Calculated properties

Mg2MnO3 in P2/c, No. 13
functional: r2SCAN+U
largest atomic moment: 4.23 μB
magnetisation: 0.00 T
lead of parallel spins over the best other order: -49.6 meV per magnetic atom